Computed values

an ordered In0.25Ga0.25Al0.5N(11-20) slab [P3m1] (4.9 Å thick) was studied in AM05, where its VBM depth below vacuum equals 5.16 eV.